{"formula": "vapor-phase conversion of MoO₂F₂ and SiH₂I₂ into MoO₂FI and SiH₂FI by exchange of ligands", "xc": "ωB97X-D3(BJ)", "bond length r(Mo–F) (reactant 1, reacting bond) [Å]": 1.84, "Mo–F Mayer bond order in the first reactant (reacting bond)": 0.82, "atomic charge of Mo in the first reactant from Hirshfeld population analysis [e]": 1.10, "reacting Si-I bond distance in reactant 2 [Å]": 2.41, "Mayer bond order of the second reactant's reacting silicon–iodine bond": 1.18, "Hirshfeld charge of the silicon atom in the second reactant [e]": 0.24}
{"formula": "the reactant complex of the gas-phase protolysis MoF5 + HN(CH3)2 → Mo(N(CH3)2)F4 + HF", "case": "doublet", "xc": "ωB97X-D3(BJ)", "length of the Mo–F bond that is cleaved in the reaction [Å]": 1.83, "molybdenum-fluorine bond order from Mayer analysis for the bond that the reaction breaks": 0.92, "length of the H–N bond that is cleaved in the reaction [Å]": 1.02, "hydrogen-nitrogen bond order from Mayer analysis for the bond that the reaction breaks": 0.94, "d(Mo–N) for the bond formed by the reaction [Å]": 2.25, "Mayer bond order of the Mo–N bond formed in the reaction": 0.51}
{"formula": "protolytic elimination of HF from MoF₆ + CH₃CH₂OH to form Mo(CH₃CH₂O)F₅ in the gas phase", "xc": "ωB97X-D3(BJ)", "bond length r(Mo–F) (reactant 1, reacting bond) [Å]": 1.82, "Mo–F Mayer bond order in the first reactant (reacting bond)": 0.97, "atomic charge of Mo in the first reactant from Hirshfeld population analysis [e]": 1.15, "reacting H-O bond distance in reactant 2 [Å]": 0.96, "Mayer bond order of the second reactant's reacting hydrogen–oxygen bond": 0.98}
{"formula": "vapor-phase conversion of MoOF₄ and SiH₂I₂ into MoOF₃I and SiH₂FI by exchange of ligands", "xc": "ωB97X-D3(BJ)", "bond length r(Mo–F) (reactant 1, reacting bond) [Å]": 1.84, "Mo–F Mayer bond order in the first reactant (reacting bond)": 0.90, "atomic charge of Mo in the first reactant from Hirshfeld population analysis [e]": 1.13, "reacting Si-I bond distance in reactant 2 [Å]": 2.41, "Mayer bond order of the second reactant's reacting silicon–iodine bond": 1.18, "Hirshfeld charge of the silicon atom in the second reactant [e]": 0.24}